Calculated properties

PBEsol on r²SCAN geometries gives interstitial Mg in amorphous Ta2O5 (Fermi level at mid-gap) (remark: not checked against measurements; a learned potential made the glass) a thermodynamically stable charge state of 2 e.

LAK on r²SCAN geometries predicts that an In atom (neighbours O at 2.04, 2.05, 2.05 and 2.15 Å; nearest metal Ga at 3.10 Å; 4.89 Å from the defect) at an O vacancy (charge +1; the missing O was bonded to 1 In and 2 Ga; nearest metals In at 1.9 Å, Ga at 1.9 Å, Ga at 2.3 Å, Ga at 3.1 Å and Ga at 3.7 Å) in a-InGaO (In:Ga = 1:2) (remark: not checked against measurements; a learned potential made the glass; the isotropic part lacks core polarization; this form is never the stable one in HSE06) has an isotropic part of the ¹¹⁵In hyperfine tensor of 81.0 MHz, a principal value of A(¹¹⁵In) with the smallest magnitude of 79.0 MHz, a principal hyperfine parameter Aii of ¹¹⁵In (second largest in magnitude) of 79.0 MHz and a principal ¹¹⁵In hyperfine coupling constant of greatest magnitude of 84.0 MHz.

HSE06-D3(BJ)//r²SCAN+rVV10 gives the reaction O-H* + Ru(tmm)(CO)3 → O-Ru(CO)3(tmm·H)* (Ru(tmm)(CO)3 = tricarbonyl(trimethylenemethane)ruthenium) at a full inhibitor layer of butanethiol (bound by BuSH + OH* → C4H9S* + H2O; 2.7 per nm²) on a-TiO2 with a surface OH coverage of 4.1 per nm² (1.46 nm² cell) (remark: not checked against measurements; a higher saddle may lie on the way; a surface atom is drawn up, over an unknown barrier; an unconfirmed saddle; one patch of a glass that a learned potential made) an apparent barrier (transition state vs. separated reactants) of 1.04 eV, an activation energy Ea referenced to the adsorbed state of 1.87 eV and a change in transition-state energy due to the inhibitor (inhibited − uninhibited, most favorable site on each) of 0.82 eV.

r²SCAN+rVV10 gives the reaction GeH4(g) → GeH3* + H* (dissociative adsorption; GeH3 goes to the P atom and H to the Ge atom) at the two atoms of one dimer (bare Ge and bare P) on bare Ge(001)-2×1 surface (2.56 nm² cell) a d(Ge–P) at the TS (bond formed) of 2.75 angstrom, a d(H–Ge) at the TS (bond formed) of 1.67 angstrom, a transition-state interatomic distance of the Ge–H bond broken in the reaction of 1.85 angstrom and a lower bound on the imaginary mode frequency at the first-order saddle point of 254 1/cm.

scalar-relativistic ωB97M-V gives an isolated neutral Ne–Cl atom pair (lowest electronic state found, relative to the separate atoms) (remark: not checked against measurements) an energy relative to the separated atoms at R = 0.4 Å of 819.6 eV, an energy relative to the separated atoms at R = 0.45 Å of 624.0 eV, an energy relative to the separated atoms at R = 0.5 Å of 480.0 eV, an energy relative to the separated atoms at R = 0.6 Å of 271.5 eV, an energy relative to the separated atoms at R = 0.7 Å of 155.1 eV and an energy relative to the separated atoms at R = 0.8 Å of 92.08 eV.

ωB97M-V/C-PCM//B3LYP-D4 gives the process SiH2(CH3)(SiH2OH) + H2O → SiH3(CH3) + SiH2(OH)2 in the aqueous phase (undissociated molecules at 1 mol/L in pure water, no explicit solvent) (remark: checked against only a few measurements) a Gibbs free energy change for the reaction at 25 °C of -127.0 kJ mol⁻¹.

r²SCAN on r²SCAN+rVV10 geometries predicts that intact adsorbed SiF4 on bare W(110) (coverage 0.88 per nm²) (remark: partly dissociated, with a bond stretched by over 18%; at best metastable, as a reacted form is lower) has a WF after adsorption of 5.36 eV.

harmonic transition-state theory on rev-vdW-DF2 gives the dissociation of adsorbed cyclo[CH2CHCHCHCHCH] into adsorbed C6H6 and H on the Ru(10-11) surface (remark: this method missed its lab check on barriers; the saddle is mainly another motion than the bond's breaking) a log10 k_fwd (s⁻¹) at 200 °C of 10.2, a log10 k_fwd (s⁻¹) at 300 °C of 10.6, a log10 k_fwd (s⁻¹) at 400 °C of 10.9 and a 300 °C reverse rate constant per site at unit coverages, log10(k/s⁻¹) of 2.7.

HSE06 on r²SCAN+rVV10 geometries gives t-phase ZrO2 (space group P42/nmc) with 3.12 cation% Lu and 3.12 cation% Ta (stress-free, one quasi-random Zr30LuTaO64 cell) (remark: not checked against measurements) a calculated Eg (counting any defect levels) of 5.55 eV.

LDA on r²SCAN geometries gives the I1 stacking fault on (0001) in CdS (space group P63mc) (remark: not checked against measurements) a fault energy per unit area of 2.2 mJ/m².

DFT-PBEsol gives rs-Ga0.75Sc0.25N with 50 cation% Al (stress-free, one quasi-random Al24Sc12Ga12N48 cell) (remark: the same calculation in r2SCAN+rVV10 missed its lab check) a relative energy (wurtzite phase = 0) of 213.2 meV per formula unit.

transition-state theory on optB88-vdW//r²SCAN+rVV10 gives bis(2,4-dimethylpentadienyl)ruthenium adsorbed on a full inhibitor layer of (dimethylamino)trimethylsilane (bound by SiMe3(NMe2) + H* → SiC3H9* + C2H7N; 2.8 per nm²), less one molecule per cell, on a-SiO2 with a surface OH coverage of 4.1 per nm² (1.45 nm² cell, gas at 10 Pa) (remark: not checked against measurements; one patch of a glass that a learned potential made; the slab has a lower form; with estimated vibrations) a log10(equilibrium coverage) of the molecularly adsorbed species at 250 °C, as a fraction of sites and with reactions neglected of -6.1.

HSE06 ΔSCF on r²SCAN+rVV10 geometries gives an I atom (in H2ISi; bonded to Si, and to Zr of the surface) of reacted SiH2I2 (split into H2ISi (on O and Zr) and I (on Zr)) on bare m-ZrO2(-111) surface (coverage 0.75 per nm²) (remark: its lab check passed, but had no case like this; other products may be lower) an I 3d5/2 core-level binding energy (CLBE, from the surface's pre-adsorption vacuum level, aligned to one measured peak) of 625.54 eV.

r²SCAN+rVV10 gives the ligand transfer F* + Zn(C2H5)2 → C2H5* + ZnF(C2H5), which hands C2H5 to a top Hf atom (originally bonded to 5 F and 1 O) on amorphous HfO2 film surface carrying 6.7 fluorine atoms per nm² (1.19 nm² cell) (remark: this method missed its lab check on barriers; a higher saddle may lie on the way; one patch of a glass that a learned potential made; the barrier may be largely the molecule's release from another site; the surface is metastable, as it has a lower form) an activation energy Ea, referenced to the adsorbed state of 1.12 eV, an energy of the transition state relative to the isolated reactants of -0.08 eV, an activation energy of the reverse reaction, measured from the adsorbed products of 0.16 eV and an Ea,overall (largest rise from any state to a later one, incl. desorption) of 2.25 eV.

ωB97M-V//ωB97X-D3(BJ) predicts that gaseous GaMe2(tBu) (name: (tert-butyl)dimethylgallium) (remark: not checked against measurements; the ion is at best metastable) has an electron affinity (adiabatic) of 0.00 eV and an anion vertical electron detachment energy (VEDE) of 0.75 eV.

BEEF-vdW + harmonic transition-state theory on rescaled rev-vdW-DF2 geometries and vibrations predicts that migration of the H atom deeper into Mo at its (110) surface (the most weakly bound atom of an adsorbed layer of 14.3 H atoms/nm² (8 per cell), with the others left on the surface, from its most stable site up to 2.15 Å deep to that 2.15 to 4.3 Å deep, no tunneling) (remark: not checked against measurements) has a rate constant at 200 °C expressed as log₁₀(k/s⁻¹) of 8.8, a rate constant at 300 °C expressed as log₁₀(k/s⁻¹) of 9.6 and a rate constant at 400 °C expressed as log₁₀(k/s⁻¹) of 10.1.

DFT-r2SCAN gives S on Au's site at the top of the slip by 1/6[11-2] on (111) in Au (space group Fm-3m, #225) a QTAIM charge of S in the site adjacent to the fault plane of -0.34 e, a nearest-neighbor distance of S on the site nearest the fault plane of 2.495 angstrom, a sulfur Bader net charge away from the fault (bulk-like site) of -0.34 e, a dNN(S) far from the fault of 2.504 angstrom and a V_rel (far from the fault) of 4.2 Å^3.

HSE06 on r²SCAN geometries predicts that a Ga atom (bonded to 4 O; 3.20 Å from the defect) at an O vacancy holding one H (charge +1; as H on metal; the missing O was bonded to 2 Ga and 1 Zn; nearest metals Ga at 1.9 Å, Zn at 2.7 Å, Ga at 3.1 Å, Zn at 3.2 Å and Ga at 3.3 Å) in amorphous InGaZnO4 of low density (5.24 g/cm³) (remark: such values missed their lab check; a learned potential made the glass) has a nuclear quadrupole coupling constant C_Q of ⁷¹Ga of -19.1 MHz.

DFT-r2SCAN gives B migration by the interstitial mechanism in RuAl (space group Pm-3m) (at the highest saddle for diffusion in three dimensions, B next to 4 Ru and 1 Al) a Bader charge on B of -0.47 e and a QTAIM atomic basin volume of B of 8.5 Å^3.

DFT-r2SCAN predicts that an O vacancy (V_O) in hexagonal GeO2 (in its lowest form at each charge) (remark: not checked against measurements) has a V_rel (q = 0) of -8.9 Å^3, a rate of change of formation energy with (001) in-plane biaxial tensile strain at charge 0 of 22 meV/%, a strain sensitivity of the defect formation energy under [100] uniaxial tensile stress, signed minimum over orientations (q = 0) of 1 meV/% and a highest slope of formation energy vs. tensile strain among defect orientations, uniaxial stress along [100], charge 0 of 16 meV/%.

ωB97M-V//r²SCAN+rVV10 predicts that the etch step (*Ge)2(*GeH)SiF + HF(g) → (*Ge)2SiF2 + *GeH2 (HF breaking the Si-Ge dimer bond; Ge in place of three of the site's Si neighbours) on (2×1)-reconstructed Si(100) carrying one H on every dimer atom (1.18 nm² cell) (remark: not checked against measurements) has an adsorption energy before reaction (negative if bound) of -0.30 eV and an energy of reaction, separated reactants to product of -1.48 eV.

RPBE on rescaled rev-vdW-DF2 geometries gives substitutional As at a top-layer Si site of the Si-terminated C54-TiSi2(111) surface (axes a < b < c) (remark: the same calculation in rev-vdW-DF2 missed its lab check on pure metals; the clean surface is partly reconstructed) an E_subst for As replacing Si, with μ(As) = E(AsH3, gas) − (3/2)E(H2, gas) and μ(Si) = E(solid Si) per atom of -0.98 eV and a solute segregation energy (zero at the corresponding site 4.4 Å deep, negative where this site is more stable) of -0.81 eV.

LAK + Boltzmann transport with a constant mean free path gives CaRu2P2 (space group I4/mmm, #139) (r2SCAN structure) (remark: not checked against measurements) a relative resistivity change in a transverse magnetic field (orbital effect, averaged over three axes, B times mean free path of 100 T nm) of 0.36 %, a relative resistivity change in a transverse magnetic field (orbital effect, averaged over three axes, B times mean free path of 1000 T nm) of 14 %, a three-axis-averaged longitudinal orbital magnetoresistance at Bλ = 100 T·nm of 0.13 % and a three-axis-averaged longitudinal orbital magnetoresistance at Bλ = 1000 T·nm of 5.4 %.

RPBE-D3//r²SCAN+rVV10 gives MeOH adsorbed on Ge(100)-(2×1), with one H on each dimer atom (coverage 0.78 per nm², intact) (remark: not checked against measurements) a binding energy to the surface (negative if bound) of -0.25 eV.

optB88-vdW//rev-vdW-DF2 gives the dissociation of adsorbed BC into adsorbed B and C on the (111) surface of iridium (remark: not checked against measurements) a reaction energy for separately adsorbed reactants and products of -0.35 eV.

ωB97M-V/SMD//B3LYP-D4 with no outer waters and a literature proton hydration energy gives the aqueous equilibrium [TeO(HO2)(OH)4]⁻ ⇌ [TeO2(HO2)(OH)3]²⁻ + H⁺ (ligand, in any protonation state: peroxide) (remark: this method missed its lab check; the method's mean absolute error on like measurements is 4.1 log units) an acid ionization constant (pK_a) at 25 °C of 11.1 and a standard Gibbs energy of reaction (ΔrG°) at 25 °C of 63.1 kJ mol⁻¹.

DFT-HSE06 gives an O vacancy holding one H in amorphous In-Zn oxide (In:Zn = 1:1) (15 sampled sites that can trap electrons, Fermi level at the conduction band minimum) (remark: a learned potential made the glass; not checked against measurements) a proportion of sites with a stable charge of +1 of 100 %.

B3LYP-D4/C-PCM gives the first transition state in the aqueous cleavage of the Si-O bond of Si(CH3)3-OSiH3 (a cluster model of a low-k organosilicate) by NH3 (3 further explicit waters, etchant at 1 mol/L, associative path; at this point: Si-N forms) an interatomic distance r(Si-O) for the bond to the departing group of 1.753 angstrom, an unsigned wavenumber of the imaginary mode of 82 1/cm, a Si-N distance (forming bond) of 2.704 angstrom and a ∠(incoming group···central atom–leaving group) of 179 deg.

HSE06 + transition-state theory with a kT/h prefactor predicts that V_O near the Al2O3/GaN(0001) interface (0.8 Å into the amorphous Al2O3 from interface 1, the Ga face, (0001), of GaN against Al2O3, total charge +1, reaction: H in the O vacancy → the vacancy + H on a nearby anion) (remark: one path at one site in one model; the products have a lower arrangement; not checked against measurements) has a log10 of the backward rate constant in s⁻¹, including ZPE correction, at 125 °C of 5.7 and a log10 of the backward rate constant in s⁻¹, including ZPE correction, at 400 °C of 8.9.

RPBE on r²SCAN+rVV10 geometries predicts that single Co atom on defective monolayer h-BN (free-standing, 4-atom vacancy: one B and its three first neighbours) (remark: the same calculation in r2SCAN+rVV10 missed its lab check) has an adsorption energy at the most stable site, relative to the isolated atom (positive = bound) of 2.45 eV and a most favorable site energy, adatom on the perfect sheet as reference of -2.44 eV.

PBE0-D3(BJ)//ωB97X-D3(BJ) gives the gas-phase DEA channel Ru(CO)3(OH2) + e⁻ → Ru(CO)3⁻ + H2O (remark: not checked against measurements) a 0 K thermochemical threshold energy of -0.88 eV.

DFT-r2SCAN predicts that an In dopant on an Al site (In_Al) in rhombohedral AlF3 (remark: this charge state isn't settled) has a r_min(In–F), charge state q = +1 of 1.98 angstrom and a magnitude of the In displacement from its lattice site for defect charge +1 of 0.29 angstrom.